First-principles data

[r²SCAN] ordered Mg0.4Cd0.6Se0.4Te0.6 [Imm2], at 4 GPa: softest optical mode frequency at q = 0 (negative if unstable) = 24.21 1/cm, relative permittivity εr (electronic contribution, averaged over directions) = 5.995, directionally averaged long-wavelength refractive index = 2.449
[r²SCAN] Hg4Zn3Se2Te5 [R3m]: softest optical mode frequency at q = 0 (negative if unstable) = 14.93 1/cm
[r²SCAN] In4Sb3Bi [P-43m], +4.5% biaxial strain in the (001) plane: softest optical mode frequency at q = 0 (negative if unstable) = 33.97 1/cm
[r²SCAN+D3(BJ)-ATM] MgHgCdS3 [Imm2]: softest optical mode frequency at q = 0 (negative if unstable) = 31.27 1/cm, relative permittivity εr (electronic contribution, averaged over directions) = 5.602, directionally averaged long-wavelength refractive index = 2.367
[SevenNet-0 (machine-learned potential)] ordered In0.6Al0.4P0.6Sb0.4 [R3m], +1.5% shear strain between [11-20] and [0001]: softest optical mode frequency at q = 0 (negative if unstable) = 25.44 1/cm
[HSEsol] SnZn2Ti3 [P4/mmm], on the lattice of Ti3Zn2Ga: softest optical mode frequency at q = 0 (negative if unstable) = 99.45 1/cm
[rVV10] ordered HfPtSe3.5Te0.5 [P3m1], at 8 GPa: softest optical mode frequency at q = 0 (negative if unstable) = 32.04 1/cm
[PBEsol] Nb2CrMn [Fm-3m], +1% uniaxial strain along [001]: softest optical mode frequency at q = 0 (negative if unstable) = 228.9 1/cm
[rVV10] S [P3221], -0.75% uniaxial strain along [0001] (remark: doubtful: it relaxed to a cell whose proportions differ from the given one's by over 8%): softest optical mode frequency at q = 0 (negative if unstable) = 18.61 1/cm
[HSE06] MoK2OBr5 [I4mm]: softest optical mode frequency at q = 0 (negative if unstable) = -31.99 1/cm
[PBEsol] cubic Rb2GeF6: softest optical mode frequency at q = 0 (negative if unstable) = 59.00 1/cm
[PBEsol] ordered Ba0.75Sr0.25C2 [C2], +5.4% shear strain between [100] and [010]: softest optical mode frequency at q = 0 (negative if unstable) = 42.39 1/cm